Simulation summary

At the DFT (r2SCAN) level, rhombohedral Sr<sub>2</sub>CaPd<sub>7</sub>Pt<sub>2</sub> (#166) shows a Sr 4d projected DOS at the Fermi level (states/eV per Sr atom) of 0.15, a Ca 3d projected DOS at the Fermi level (states/eV per Ca atom) of 0.12, a Pd 4d projected DOS at the Fermi level (states/eV per Pd atom) of 0.84 and a Pt 5d projected DOS at the Fermi level (states/eV per Pt atom) of 1.18. According to DFT (r2SCAN), orthorhombic TaPt<sub>2</sub> (#63) has a Ta 5d projected DOS at the Fermi level (states/eV per Ta atom) of 0.50 and a Pt 5d projected DOS at the Fermi level (states/eV per Pt atom) of 0.14.